r2SCAN predicts that Fe12Ga2SiGe (space group I4/mmm) has a D(E) averaged from about 0.4 eV below to about 0.4 eV above EF of 0.740 states/eV per atom, a spin polarisation of the electronic states near the Fermi level of -46.52 % and a maximum atom-resolved spin moment of 2.569 μB.